formula  space group  case  theory  remark  result
Li6BeCl8  F-43m  temperature: 300  Boltzmann equation in PET-MAD, on a structure that the potential relaxed and DFT didn't  -  directionally averaged lattice contribution to the thermal conductivity at room temperature (MLFF + BTE) 1.16 W/m·K; lattice thermal conductivity along the most conductive direction at room temperature from the Boltzmann transport equation with a machine-learned potential 1.16 W/m·K; κ_L along the lowest-κ direction at room temperature (MLIP, BTE) 1.16 W/m·K; κ_L,max/κ_L,min at room temperature (MLIP, BTE) 1.00; isotropic average of κ_l at room temperature in the absence of isotopic disorder (MLFF-based Boltzmann transport calculation) 1.18 W/m·K; mean relative phonon linewidth at room temperature (BTE, machine-learning potential) 6.40 %
BeAl2S4  #227  (111) facet  r²SCAN  may be polar  surface formation energy 1.2 J/m^2
Rb2BaFeCrO8  R3m  -  r2SCAN+U  -  mean atomic volume 17 Å³/atom
HoCoSi  #62  (101) facet, no spin  GGA-PBEsol  -  surface formation energy 1.3 J/m^2
LiLa2O2(AsO4)  #5  -  HSE  -  computed band gap 5.6 eV
K2FeGeO4  #82  -  r2SCAN+U  -  magnetization M 0.0 Bohr magnetons per atom
PdP2 (palladium diphosphide)  #64  -  rev-vdW-DF2  -  magnetization M 0.0 Bohr magnetons per atom
ZnIn2SiAs4  #82  carriers: electrons, per-atom: 0.1  r²SCAN  the doped crystal may be unstable  r2SCAN superconducting transition temperature at a doping of 0.1 electrons per atom 3.9 K; superconducting T_c from an anisotropic r2SCAN calculation with 0.1 extra electrons/atom 4.1 K; r2SCAN electron-phonon coupling constant λ at a doping of 0.1 electrons per atom 0.73; Allen-Dynes logarithmic average frequency ω_ln for n-type doping of 0.1 carriers per atom, calculated with r2SCAN 9.9 meV
Sc5C2S3  #166  -  r²SCAN  -  shear modulus 90 GPa; tensile modulus 218 GPa
HfTaAl6  #107  -  r²SCAN  -  shear modulus 94 GPa; tensile modulus 226 GPa
Al2BiSb2  P3m1  gap: HSE06, wavelength: 405, period: 100, width: 30, height: 150  r2SCAN, with independent particles  -  Re(ñ) of the film at 405 nm 3.93; 405 nm k value of the film 1.69
ordered CsIn0.5Ga0.5Te2  #15  temperature: 300  r2SCAN+rVV10  -  phonon thermal conductivity along the c axis at room temperature from r2SCAN Boltzmann transport calculations 0.18 W/m·K
RbAsP2O7  #5  -  HSE  -  computed lowest direct bandgap 6.40 eV; computed E_g^SOC 6.31 eV
KBa3Hf2Nb2O12  #115  -  r²SCAN  -  crystallographic density D_x 7.06 g/cm3; energy relative to competing phases 19 meV/atom; atomization energy per atom 6.63 eV/atom; N(E_F) 0.20 per eV per atom
MgAl2Ti3O10  #8  -  r²SCAN  -  ε_s 18
Li3Pt4Ge  #166  spin-orbit: if heavy  the Boltzmann equation for a metal (on r2SCAN's electron-phonon coupling, with PBEsol's spin-orbit correction)  -  intrinsic (phonon-limited) resistivity ρ at room temperature 5.20 micro-ohm cm; r2SCAN electron-phonon resistivity at room temperature in the lowest-resistivity direction, including any SOC correction 4.74 micro-ohm cm; maximum-to-minimum directional resistivity ratio from r2SCAN with any spin-orbit coupling correction 1.15; electron mean free path λ at room temperature (r2SCAN, with any SOC correction) 37.6 nm; r2SCAN Drude scattering time τ of electrons at room temperature, including any SOC correction 35.2 fs; ρ(300 K) for 8 nm × 8 nm wire (r2SCAN, SOC-corrected where applicable) 25.7 micro-ohm cm